With r²SCAN, we obtain for MoPt2 (Immm) (+0.8% biaxial strain in the (100) plane) a density of states N(E) averaged over approximately E_F ± 0.2 eV of 0.608 states/eV per atom, an average v_F of 5.331 10⁵ m/s, a strain energy of 3.351 meV/atom and an average of the two in-plane principal stresses (tension taken as positive) of 4.407 GPa.
Calculations on NbTa2Ge2Si4 (C222) with r²SCAN yield a λ_e-ph of 0.454 and an electron mean free path at 300 K of 6.656 nm.
With r2SCAN+SOC, we obtain for K2Li4LaAcAs4 (C2/m) a hole conductivity effective mass (directional harmonic mean) of 0.383 m0.
With HSE06, we obtain for CaSn2O5 (Cmcm) a volume of 14 Å³/atom.